1. barium magnesium oxide (BaMgO₂) [Pnma, orthorhombic], (010) face, 6.9 Å thick: HISS (remark: doubtful: the cells may differ in a second way, such as a distortion that only some of them made, so their differences needn't come from the stated change) computed direct gap Eg,dir 3.864 eV
2. rubidium magnesium iridium chloride (RbMgIrCl₆) [P312, trigonal], neutral native Mg interstitial (Mgᵢ), 27-atom cell, chemical potentials of the pure elements: HSE06 hybrid DFT (remark: doubtful: it includes the strain energy of another functional's geometry) defect formation enthalpy ΔHf -0.69 eV
3. calcium manganese bromide (Ca₂MnBr₆) [P3̄1m, trigonal], neutral Br-site vacancy (V_Br), 27-site supercell: r2SCAN+rVV10 average outward movement of the atoms coordinating the defect site -0.059 Å, maximum host-atom displacement 0.155 Å
4. ScHfIrCo [F-43m]: r2SCAN meta-GGA density of states N(E) averaged over approximately EF ± 0.2 eV 0.314 states/eV per atom, average electron speed at the Fermi level 5.117 10⁵ m/s, spin polarisation near the Fermi level 67.53 %, maximum site-projected spin moment 1.487 μ_B
5. In₂Ga₆Se₇S [Cm, monoclinic], 2D sheet, 2-layer slab: DFT-LDA computed energy band gap 1.30 eV
6. magnesium lead tin selenide (MgPbSnSe₃) [P3m1, trigonal], (112̄0) face, 8.3 Å thick: DFT (PBEsol) computed energy band gap 1.13 eV
7. sodium lithium hafnium oxide (Na₂Li₂HfO₄) [C2/m, monoclinic], neutral O-site vacancy (V_O) (4-fold site), 27-site supercell: GW (G₀W₀@PBE) computed width of the largest electronic gap close to EF 2.695 eV, computed energy gap between occupied and unoccupied states 1.748 eV
8. intermetallic NbIr₃ [R3̄m, rhombohedral]: revTPSS density of states N(E) averaged over approximately EF ± 0.4 eV 0.426 states/eV per atom
9. 4H-silicon carbide, Ag-on-Si substitution (Ag_Si) (site 1 of 2), site fraction 1/16: TPSS maximum site-projected spin moment 0.185 μ_B
10. rubidium sodium phosphide (Rb₂NaP) [P6₃/mmc, hexagonal]: BLYP (remark: doubtful: the gap is so narrow that the bands may be inverted) harmonic mean of the directional hole effective masses 0.990 m₀
11. CuFeS2 [I-42d]: DFT (PBEsol) (remark: not the ground state; doubtful) density of states N(E) averaged over approximately EF ± 0.4 eV 0.794 states/eV per atom
12. BaPbHgO₂Br₂ [Cm, monoclinic], neutral O-site vacancy (V_O) (4-fold site), 28-site supercell: HSE06 hybrid DFT average outward movement of the atoms coordinating the defect site -0.433 Å, maximum host-atom displacement 0.448 Å
13. intermetallic CoPt₂Ni(112̄0) surface [R3̄m, rhombohedral], 8.0 Å thick: HSE06 hybrid DFT vacuum work function 4.60 eV
14. cobalt phosphide (Co₇P₄) [P6̄m2, hexagonal], neutral H interstitial defect (Hᵢ), 33-site supercell: r2SCAN meta-GGA density of states N(E) averaged over approximately EF ± 0.4 eV 0.471 states/eV per atom, spin polarisation near the Fermi level -25.12 %, net spin magnetisation per cell 7.735 μ_B, maximum site-projected spin moment 1.559 μ_B
15. Be₂Hg₈Se₆TeS₃ [C2, monoclinic]: DFT (PBEsol) formation energy from the elements -0.25 eV atom⁻¹
16. WSnS2Se2, sheet: DFT (PBEsol) (remark: doubtful) vacuum work function 5.58 eV